Calculated properties

MACE-MPA-0 (machine-learned potential) gives ordered Pd2Si0.5Ge0.5 (#74) (remark: without LO-TO splitting) a highest phonon wavenumber at q = 0 (without LO–TO splitting) of 395 cm-1.

hybrid DFT (HSE06) predicts that AlNb2C2 (#71) (using the ZrNb2C2 cell parameters) (remark: without LO-TO splitting) has a highest phonon wavenumber at q = 0 (without LO–TO splitting) of 573 cm-1.

HISS gives L12 Ni3Sn (#221) (+1.6% uniaxial deformation along [001]) (remark: without LO-TO splitting) a highest phonon wavenumber at q = 0 (without LO–TO splitting) of 263 cm-1.

CHGNet 0.3.0 (machine-learned potential) predicts that Mn2CoGe (#216) (-0.75% uniaxial deformation along [001]) (remark: without LO-TO splitting) has a highest phonon wavenumber at q = 0 (without LO–TO splitting) of 158 cm-1.

hybrid DFT (HSE06) predicts that Ba2RhPd (R3m) (+2.25% uniaxial strain along [1-100]) (remark: without LO-TO splitting) has a highest phonon wavenumber at q = 0 (without LO–TO splitting) of 204 cm-1.

PET-MAD-S 1.6 (machine-learned potential) gives AgGa2AsTe2 (#119) (remark: without LO-TO splitting) a highest phonon wavenumber at q = 0 (without LO–TO splitting) of 244 cm-1.

PET-OMat-S (machine-learned potential) gives HfZrCoNi (#38) ((001) in-plane biaxial strain of +2%, no out-of-plane cell relaxation) (remark: without LO-TO splitting) a highest phonon wavenumber at q = 0 (without LO–TO splitting) of 193 cm-1.

SevenNet-l3i5 (machine-learned potential) predicts that Eu2O2Se (#164) (remark: without LO-TO splitting) has a highest phonon wavenumber at q = 0 (without LO–TO splitting) of 367 cm-1.